Calculated properties

B2GP-PLYP-D3(BJ)//ωB97X-D3(BJ) predicts that dissociative electron attachment to gas-phase MgBr(NH2) forming NH2⁻ and MgBr (remark: not checked against measurements) has a minimum energy thermochemically required for the reaction at 0 K of 2.81 eV.